HSE06-D3(BJ)//r2SCAN+rVV10 run on hydroxylated α-cristobalite SiO2(101) (single silanols, 4.9 OH/nm²), reaction O-InMe2* + H2Se → O-InMe(SeH)* + CH4 (co-reactant's ligand exchange; following O-H* + InMe3 → O-InMe2* + CH4; the grafted In is bonded to one O and one OH of the surface), 1.63 nm² cell (remark: r2SCAN+rVV10 missed its lab check on barriers) finished: transition-state energy above the adsorbed reactants = 0.73 eV, E(TS) − E(separated reactants) = 0.23 eV, Ea,rev (from adsorbed products) = 1.88 eV